- Na4CuPd3O8 (C2/m): r²SCAN+U electrons per atom (filled shells, Cu 3d) 9.2, band centre from the valence band top (filled shells, Cu 3d) -4.13 eV, electrons per atom (filled shells, Pd 4d) 8.1, band centre from the valence band top (filled shells, Pd 4d) -3.36 eV, electrons per atom (filled shells, O 2p) 5.0, band centre from the valence band top (filled shells, O 2p) -3.39 eV
- HgK<sub>6</sub>F<sub>8</sub> (R-3): DFT-r2SCAN field gradient Vzz (K) 1.12 ×10²¹ V/m², field gradient's asymmetry (K) 0.49, quadrupole coupling size (K) 1.63 MHz, highest NQR line (K) 0.848 MHz